DFT results

1. PF₃(ads) on I-precovered Mo(110) with an I areal density of 3.4 × 10^14 cm⁻², A = 1.75 nm²: RPBE//rev-vdW-DF2 (remark: the same calculation in rev-vdW-DF2 missed its lab check on clean surfaces) adsorption energy (negative if bound) -0.97 eV
2. O vacancy with added F near the Al₂O₃/Si(001) interface, 0.2 Å into the amorphous Al2O3 from interface 1, the upper (001) face of Si against Al2O3: HSE06 (remark: one site in one model; not checked against measurements) binding energy (positive if bound) relative to interstitial F 7.1 Å into the amorphous Al2O3 (Fermi level at the VBM of Si) 0.80 eV, binding energy (positive if bound) relative to interstitial F 7.1 Å into the amorphous Al2O3 (Fermi level at mid-gap of Si) -0.33 eV, binding energy (positive if bound) relative to interstitial F 7.1 Å into the amorphous Al2O3 (Fermi level at the CBM of Si) -0.66 eV
3. monoclinic HfO₂, Wᵢ center, charge -1, spin 1/2, about C1 symmetry, nucleus: O with 4 Hf at 2.15 to 2.26 Å, 3.03 Å from the atom with the most spin: r2SCAN on HSE06 geometries (remark: in a test radical the isotropic part was over 25% off the all-electron value) isotropic ¹⁷O hyperfine coupling a -46.0 MHz, axial ¹⁷O hyperfine coupling b (A∥ = a + 2b) -6.86 MHz
4. 3C-SiC (F4̄3m), La_Si center, defects of charge -1 at 1×10²⁰ cm⁻³, 300 K, single-mode relaxation time approximation, no scattering by free electrons or holes: r2SCAN + T-matrix and Boltzmann transport (remark: this method missed its lab check on dopants that give free carriers; the defect's scattering is probably a little low; may not be converged in the phonon mesh) phonon frequency (below which 50% of the heat is carried) 5.4 THz, phonon mean free path (below which 50% of the heat is carried) 120 nm
5. silanol-terminated SiO₂(101) in the α-cristobalite structure, α_OH = 4.9 OH/nm² (single silanols only), reaction O-Mo(NtBu)2(NMe2)* + H2S → O-Mo(NtBu)2(SH)* + HNMe2 (co-reactant's ligand exchange; following O-H* + Mo(NtBu)2(NMe2)2 → O-Mo(NtBu)2(NMe2)* + HNMe2; the grafted Mo is bonded to one O of the surface), surface supercell of 1.63 nm²: HSE06-D3(BJ)//r2SCAN+rVV10 (remark: r2SCAN+rVV10 missed its lab check on barriers) activation barrier (from an intermediate) 0.44 eV, transition-state energy (relative to the separated reactants) -0.18 eV, reverse barrier (from an intermediate) 0.62 eV, overall barrier (largest rise from any state to a later one, desorption included) 0.76 eV
6. bare Ru(0001), HfCl4 adsorbed on a full inhibitor layer of ethanol (bound by EtOH → C2H5O* + ½ H2; 5.7 per nm²), 1.57 nm² cell, gas at 10 Pa: transition-state theory on rev-vdW-DF2//r2SCAN+rVV10 (remark: not checked against measurements; it binds more strongly between the inhibitors; with estimated vibrations) log10 of the equilibrium fractional coverage by the intact molecule, ignoring reactions (250 °C) -12.0
7. clean Si(001)-2×1, band of the antisymmetric Si-H stretch of SiH2 bonded to two Ge (one mode per cell) at the reacting site after the step SiH2(g) → SiH2* (at neighbouring atoms of two dimers in one row (bare Ge and bare Ge)), 2.4 nm² cell: PBEsol (remark: the product may have lower forms) harmonic wavenumber 2107 cm-1
8. low-density amorphous InGaZnO₄ (5.53 g/cm³), O atom (bonded to 1 In and 3 Zn at 1.93 to 2.11 Å), quenched structure 4, no defects: r2SCAN (remark: such values missed their lab check; a learned potential made the glass) quadrupole coupling C_Q of ¹⁷O 2.02 MHz, field-gradient asymmetry η 0.32
9. (CH₃)₃CN_ads → CH₃C(CH₂)(CH₃)N_ads + H_ads on silicon-terminated Mo₃Si(110): harmonic transition-state theory on rev-vdW-DF2 (remark: this method missed its lab check on barriers) log10 of the forward rate constant in s⁻¹ (200 °C) -0.4, log10 of the forward rate constant in s⁻¹ (300 °C) 1.8, log10 of the forward rate constant in s⁻¹ (400 °C) 3.4, log10 of the backward rate constant in s⁻¹ (300 °C, per site at unit coverages) 4.0
10. free-standing monolayer antimonene (buckled honeycomb): r2SCAN+rVV10 (remark: such values missed their lab check) valence band maximum relative to the vacuum level -5.07 eV
11. pair of neutral Cr and Tc atoms in vacuum, zero of energy at infinitely separated atoms, lowest electronic state obtained: scalar-relativistic PBE0 (remark: not checked against measurements) interaction energy (0.25 Å apart) 10532.2 eV, interaction energy (0.3 Å apart) 6922.3 eV, interaction energy (0.35 Å apart) 4619.1 eV, interaction energy (0.4 Å apart) 3218.8 eV, interaction energy (0.45 Å apart) 2309.5 eV, interaction energy (0.5 Å apart) 1691.5 eV
12. the gas-phase ion-pair formation e⁻ + Si(SiH3)F → Si(SiH3)⁺ + F⁻ + e⁻: CCSD(T)//ωB97X-D3(BJ) (remark: not checked against measurements) thermochemical threshold energy at 0 K 10.27 eV
13. bare TiN(100), reaction Ru(tmm)(CO)3 → Ru(tmm)(CO)2* + CO* (Ru(tmm)(CO)3 = tricarbonyl(trimethylenemethane)ruthenium) at a full inhibitor layer of ethanol (bound by EtOH → C2H5O* + ½ H2; 6.7 per nm²), less one molecule per cell,, 1.78 nm² cell: r2SCAN+rVV10 reacting Ru-C distance at the transition state 2.65 Å, reacting Ru-Ti distance at the transition state 4.37 Å, reacting C-Ti distance at the transition state 2.24 Å
14. the gas-phase dissociation CoHCl2 → CoHCl + Cl: CCSD(T)//ωB97X-D3(BJ) (remark: not checked against measurements; spin-contaminated) bond dissociation energy at 0 K 2.81 eV
15. 180° ferroelectric domain wall parallel to (100) in the polar orthorhombic (Pca2_1) phase of Hf₀.₅Zr₀.₅O₂, with the tetragonal pattern reversed and the polar layers in register, cations ordered in planes that alternate along c: r2SCAN+rVV10 (remark: not checked against measurements) wall energy 264.8 mJ/m², barrier for the whole wall to move one step (with oxygen staying in its cation tetrahedron) 943.8 mJ/m², field that removes the barrier for the whole wall to move at 0 K (with oxygen staying in its cation tetrahedron) 89 MV/cm, change in polarization across the wall (with oxygen staying in its cation tetrahedron) 107.8 μC/cm², expansion across the wall -5 pm
16. reaction SiBr* → Br* + Si* on Si-terminated HfSi(210) (axes b < c < a): rev-vdW-DF2 Si-Br distance in the transition state (breaking bond) 2.85 Å, magnitude of the transition state's imaginary frequency (rigid slab) 17 cm-1, net Bader charge on the adsorbate in the transition state -0.79 e, zero-point correction to the forward barrier -0.01 eV